Calculated properties

DFT-HSE06 predicts that a carbon dangling bond back-bonded to three silicon atoms near the interface of SiO2 with the (11-20) face of 4H-SiC (0.9 Å into the 4H-SiC from interface 1) (remark: one site in one model; one charge is only metastable; this method failed its lab check) has a transition level above valence band of 4H-SiC (+1/0) of -0.14 eV, a transition level below conduction band of 4H-SiC (+1/0) of 3.27 eV, a transition level above valence band of amorphous SiO2 (+1/0) of 2.27 eV and a transition level below conduction band of amorphous SiO2 (+1/0) of 5.21 eV.